Calculated properties

According to PBE, a Sn dopant on an As site in palladium diarsenide (PdAs₂) [Pa-3] (1 out of 16) has a substitution energy of 0.39 eV.

At the PBE+D3 level, a Se dopant on a Cl site in ClMg₂P [R3m] (1 out of 7) (remark: doubtful: it includes the strain energy of another functional's geometry) shows a substitution energy of 0.58 eV.

According to PET-OMAD-S (machine-learned potential), a P dopant on a Si site (site 4 of 6) in ordered Ge₀.₄Si₀.₆ [Cm] (1 out of 18) has a substitution energy of 0.22 eV.

At the LDA level, a Cl dopant on a S site (site 2 of 7) in ordered WS₁.₇₅Te₀.₂₅ [P3m1] (1 out of 21) (remark: doubtful: it includes the strain energy of another functional's geometry) shows a substitution energy of 1.53 eV.

At the PBE level, a N dopant on an O site (next to 2 Nb) in NbO₄Zr [P-4m2] (1 out of 16) shows a substitution energy of 2.02 eV.

According to LDA, a P dopant on a S site (next to 3 Mo) in MoS₄Ti [P-6m2] (1 out of 16) (remark: doubtful: it includes the strain energy of another functional's geometry) has a substitution energy of 1.79 eV.

According to r2SCAN, a Co dopant on a Ga site in AlGaO₃ [R-3] (1 out of 8) has a substitution energy of 3.00 eV.

At the PBE level, a K dopant on a Ba site in BaPbSSe [R3m] (1 out of 7) shows a substitution energy of 2.76 eV.